{"formula": "low-density a-InGaZnO4 (ρ = 5.24 g/cm³)", "case": "O atom (bonded to 1 Ga and 2 Zn; 3.84 Å from the defect) at interstitial H (charge -1; as a hydroxyl; nearest metals Zn at 2.5 Å, Ga at 2.5 Å, In at 2.6 Å, In at 2.7 Å and Zn at 3.0 Å)", "xc": "r²SCAN", "remark": "such values missed their lab check; a learned potential made the glass; metals trap two of the electrons, and in HSE06 such forms are almost never as stable as charge +1; includes a lasting rearrangement of the glass", "quadrupole coupling C_Q of ¹⁷O [MHz]": 4.96, "field-gradient asymmetry η": 0.40}